Computed values

With PET-OMAD-S (machine-learned potential), we obtain for RbNbP2O8 in C2/m (remark: doubtful: the cell is unstable against strain in DFT) a bulk modulus of 27 GPa.
Calculations on Fe1 Ir4 La2 Si3 in P-4m2 with DFT (PBEsol) (remark: not the ground state) yield a bulk modulus of 178 GPa.